DD-r2SCAN gives Hᵢ–Ca_Al in AlN (energetically preferred configuration in each charge state) (remark: the pair may not be bound; not checked against measurements) a lowest principal value of the elastic dipole (positive if it expands the crystal) (charge -2, Fermi level at the valence band top) of 8.6 eV, a middle principal value of the elastic dipole (positive if it expands the crystal) (charge -2, Fermi level at the valence band top) of 30.5 eV and a highest principal value of the elastic dipole (positive if it expands the crystal) (charge -2, Fermi level at the valence band top) of 32.1 eV. r2SCAN predicts that a Nb_Ge center in rutile GeO₂ (P4₂/mnm, tetragonal) (spin-polarized, total moment 0 μB at charge state +1 and 1 μB at charge state 0) (remark: such values missed their lab check) has a relaxation energy (charge +1, from the geometry of charge 0) of 0.75 eV, a Huang Rhys factor (charge +1, from the geometry of charge 0) of 10, an effective phonon energy (charge +1, along the +1/0 configuration coordinate) of 63 meV, a relaxation energy (charge 0, from the geometry of charge +1) of 0.74 eV, a Huang Rhys factor (charge 0, from the geometry of charge +1) of 10 and an effective phonon energy (charge 0, along the +1/0 configuration coordinate) of 62 meV. PBEsol ΔSCF on r2SCAN+rVV10 geometries predicts that a surface Ga atom (bonded to 4 O; 0.5 Å below the adsorbate-free surface's top heavy atom) beside reacted BCl3 (split into BCl2 (on Ga and O) and Cl (on Ga)) on bare β-Ga₂O₃ (010) surface (adsorption density 0.73 nm⁻²) (remark: its lab check passed, but had no case like this; the surface is metastable, as it has a lower form; other products may be lower) has a core-level Ga 2p3/2 binding-energy shift (relative to the substrate's own line) of 0.83 eV. rev-vdW-DF2 predicts that Si2H6 adsorbed on Ru(0001) precovered with 5.9 Cl per nm² (1.02 nm² cell) (remark: this method missed its lab check on clean surfaces; an adsorbate has partly split; it may split as it lands) has an adsorption energy (negative if bound) of -2.77 eV. r2SCAN predicts that V_O near the Si₄O₅N₂/Si(001) interface (4.7 Å into the amorphous Si4O5N2 from interface 1, total charge 0, reaction: among the atoms of Si-Si + HF, a step that breaks F-H and forms Si-H and Si-F) (remark: one path at one site in one model; may include a change elsewhere in the stack; the products have a lower arrangement; not checked against measurements) has an energy of the final state relative to the neutral site alone and HF in the gas of -3.84 eV. r2SCAN predicts that an O atom (bonded to 2 In and 2 Ga; 3.07 Å from the defect) at interstitial H (charge +1; as a hydroxyl; nearest metals Ga at 2.5 Å, Ga at 2.5 Å, In at 2.8 Å, In at 2.8 Å and Ga at 3.2 Å) in non-crystalline InGaZnO₄ (remark: not checked against measurements; a learned potential made the glass; includes a lasting rearrangement of the glass; without the cell's charged background, about 0.2 eV higher per unit of positive charge; with the core hole its sign may differ) has an initial-state O 1s binding-energy shift (relative to its element's mean in the defect-free film) of 0.63 eV and an initial-state O 1s binding-energy shift (relative to the same atom without the defect) of 0.03 eV. PBEsol on HSE06 geometries predicts that a Rh_Zr center in monoclinic ZrO₂ (P2₁/c, monoclinic) (charge +1, spin 1, about C1 symmetry, nucleus: O with 1 Rh at 1.82 Å and 2 Zr at 2.37 to 2.43 Å, 1.82 Å from the atom with the most spin) has an isotropic ¹⁷O hyperfine coupling a of -8.46 MHz, an axial ¹⁷O hyperfine coupling b (A∥ = a + 2b) of -15.8 MHz, a quadrupole coupling eQVzz/h of ¹⁷O of 2.32 MHz and a net spin on the atom (in its Voronoi cell) of 0.481 electrons. B2GP-PLYP-D3(BJ)//ωB97X-D3(BJ) predicts that the gas-phase dissociative electron attachment e⁻ + MnCp(CO)2(PH3) → MnCp(CO)(PH3)⁻ + CO (remark: not checked against measurements; the double hybrid and the other functionals disagree; spin-contaminated) has a thermochemical threshold energy at 0 K of 2.67 eV. r2SCAN on r2SCAN+rVV10 geometries gives an O atom (in C5H7CuO2; bonded to C and Cu; one of 2 alike) of the adsorbed product of the step Cu(acac)2 → Cu(acac)* + acac* on Ir(111) (clean surface) (adsorption density 0.98 nm⁻²) (remark: the product may have lower forms) a Bader charge of O (ground state) of -1.17 e, a Bader charge of O (with the core hole, counting its charge) of -0.73 e and an adsorbate's gain of Bader electrons with the core hole (which overstates the charge transfer) of 0.73. r2SCAN+rVV10 predicts that an unsupported MgO(100) film (NaCl structure, Fm-3m, 7 cation layers) (dopants in the middle layers: 1 Sr for Mg in a bare 3×3 cell of 79 Å²) (remark: not checked against measurements) has a solution energy (taking up rock-salt SrO and giving off rock-salt MgO) of 2.923 eV per Sr and a magnitude of the change on doping in the vacuum-level step of 0.00 eV. rev-vdW-DF2 gives the reaction Ti(CH3)2Cp2* → Ti(CH3)Cp2* + CH3* on Si-terminated C54-TiSi2(111) precovered with 2.8 (Cp) per nm² (A = 1.82 nm²) (remark: this method missed its lab check on clean surfaces' barriers; no saddle, and the path may rise further) an energy of the proposed path's top above the adsorbed reactant of 0.19 eV. harmonic transition-state theory on rev-vdW-DF2 predicts that SiCl₄* dissociation into SiCl₃* and Cl* on Si-terminated Mo₃Si(110) with 11.8 preadsorbed N atoms per nm² (A = 1.35 nm²) (remark: this method missed its lab check on clean surfaces' barriers; the layer has a lower arrangement that the search missed; the surface itself rearranges; counts from the reactant's rearranged layer; may include a further rebuilding of the surface) has a log10 of the reaction probability per collision from the gas (300 °C, if the layer doesn't block it) of -3.1.